DFT results

According to LAK on r2SCAN geometries, a Ga atom (bonded to 5 O at 1.87 to 2.16 Å) in gallium zinc oxide (amorphous, 5 Ga per 1 Zn) (defect-free, melt-quenched sample 4) (remark: such values missed their lab check; a learned potential made the glass) has a nuclear quadrupole coupling constant C_Q of ⁷¹Ga of -17.3 MHz.